{"formula": "Pb2Sn2GeSTe4", "sg": "No. 44", "xc": "r2SCAN meta-GGA", "mean atomic volume [A^3/atom]": 31.7}
{"formula": "ZrGeO4", "sg": "I41/a", "case": "Zn substituting for Ge, 1 in 4", "xc": "DFT (PBEsol)", "total spin moment per cell [Bohr magnetons]": 2, "maximum atom-resolved spin moment [Bohr magnetons]": 0.269}